{"formula": "ThB2C2", "sg": "P4/mbm, tetragonal", "xc": "r²SCAN", "bulk modulus [GPa]": 205}